1. Pb₃Si₃N₈ (R3), with the lattice vectors of Ge₃Si₃N₈: PBEsol mean distance to the nearest neighbour 1.828 Å, mean distance from the Pb site to its 4 nearest neighbours 2.057 Å
2. CuIrMn₂ (C2/m), with the lattice vectors of Mn₂IrPd: PBEsol mean distance to the nearest neighbour 2.615 Å, mean distance from the Cu site to its 12 nearest neighbours 2.674 Å
3. Cd₂Al (I4/mmm), with the lattice vectors of AlAu₂: PBEsol mean distance to the nearest neighbour 2.760 Å, mean distance from the Cd site to its 14 nearest neighbours 2.959 Å
4. PdNiSi2 (Pmn21), -4.5% uniaxial strain along [010], other dimensions held: PBE mean distance to the nearest neighbour 2.332 Å, shortest distance from Ni to its first shell of neighbours 2.343 Å, longest distance from Ni to its first shell of neighbours 2.806 Å